Simulation summary

* ZrFe$_6$P$_4$ [#187]: hybrid DFT (HSE06) density of states within about 0.4 eV of the Fermi level 0.292 states/eV per atom
* BaIrAs2 [Cmcm], (001) surface, 6.8 Å film: r²SCAN+D3(BJ) work function 3.27 eV
* Ti$_2$GaC [#160], (11-20) surface, 6.1 Å thick layer: optB88-vdW work function 3.11 eV
* Co$_3$Cu, film with its surfaces parallel to the (11-20) planes, t$_{film}$ ≈ 7 Å, surface ∥ parent {110}_cubic: AM05 work function 3.98 eV
* Mg$_6$ZnAl [#187], germanium substitutional on aluminum, 1 out of 6: PET-OMat-S (machine-learned potential) substitution energy -0.30 eV
* FeCo$_3$Ga$_2$ [#123], (1 0 1) surface, 5.4 Å thick layer: DFT-PBEsol calculated band gap 0.00 eV
* Ti$_4$SnPN$_2$ [#187], (11-20) surface, 6.2 Å thick layer: hybrid DFT (HSE06) (remark: doubtful: it includes the strain energy of another functional's geometry) surface energy 1.79 J/m²
* 2H-SnS$_2$ [#164], lithium substitutional on tin, 16.7% Li-doped: HISS calculated widest gap near the Fermi level 0.657 eV, net spin moment of the cell 3 μB, largest spin moment on one atom 0.405 μB [expt.: undoped SnS2 (berndtite, P-3m1): band gap 2.1 eV]
* Cs$_6$TeSO$_8$F$_2$ [#216]: DFT-PBEsol volume 24.2 Å³ per atom
* MgInGaTe4 [I-4], neutral In-on-Ga antisite, 35-atom cell, from the pure elements: r²SCAN+SOC (remark: doubtful: it includes the strain energy of another functional's geometry) defect formation energy -0.11 eV
* IrRh2In4, (10-11) film, about 8 Å thick (on the ordered crystal's own axes), with Pb for the outermost In: hybrid DFT (HSE06) work function 4.21 eV
* MoRh2 [Cmcm]: DFT (r2SCAN) density of states within about 0.4 eV of the Fermi level 0.756 states/eV per atom
* Hg3SeTe2 [I-4m2], (100) surface, 4.5 Å film: HSE03 calculated band gap 1.56 eV
* Si$_8$C$_7$Ge [#216], boron substitutional on carbon (site 2 of 2), 1 out of 28: hybrid DFT (HSE06) (remark: doubtful: it includes the strain energy of another functional's geometry) substitution energy 1.08 eV
* LaRhPdSi$_2$ [#119]: PBEsol+DMFT largest lasting moment of a d shell in the paramagnet 0.109 μB, largest instantaneous moment of a d shell 1.189 μB, mass enhancement of the quasiparticles 1.067
* InCdBr3 [Pnma], (001) surface, 15.1 Å film: hybrid DFT (HSE06) calculated band gap 2.55 eV